DFT results

| compound | space group | case | method | result |
|---|---|---|---|---|
| O3-sodium cobalt oxide | - | - | DFT (r2SCAN) | formation energy -1.58 eV per atom |
| CdTe (P doping 10^17.5/cm³, Cl doping 10^17/cm³, growth temp. 450°C, anion share 0.3) | - | - | VASP (PBEsol with hybrid band edges) | log10 of the holes per cm³ 16.92; acceptor level 0.0498 eV; log10 of the compensating charge per cm³ 17.33; supersaturation 0.245 eV |
| YAlSi2 | #164 | - | DFT (r2SCAN) | volume 19.7 Å³ per atom |
| 1×10¹³ cm⁻³ Zn-doped GaP with +0.45% lattice strain | - | - | VASP (r2SCAN) | binding energy 54.5 meV; rms radius 2.13 nm |
| Tl3SeBr | #62 | (001) surface plane | r2SCAN+rVV10 | semilocal ionisation energy 4.15 eV; semilocal electron affinity 3.19 eV |
| HfVCrGa4 | I-4m2 | - | DFT (r2SCAN) | magnetic moment 0.00 μB per atom |
| thallium(III) oxyfluoride | #57 | - | r2SCAN+rVV10 | magnetic moment 0.00 μB per atom |
| ThPd2Ge2 | #139 | (103) surface plane | RPBE | energy of H2's fragments side by side in RPBE 0.31 eV |